Calculated properties

Crystal	Space group	Theory	Remark	Result
AsSBr	P6$_3$mc, No. 186	r²SCAN+D3(BJ)	-	average volume per atom 24.0 Å^3/atom
RuPt	Pm$\bar{3}$m, No. 221	GGA-PBEsol	without LO-TO splitting	highest-frequency Γ mode without LO–TO splitting 173 cm-1